First-principles data

r2SCAN gives the Si_Ni defect at the Σ9 (221)[1-10] symmetric tilt GB in CsCl-type NiAl (solute concentration per unit boundary area: 1.35 nm⁻²) (remark: not checked against measurements; a lower structure may exist) a segregation energy from the same sort of site in bulk NiAl (negative if bound) at the most stable site of -1.77 eV.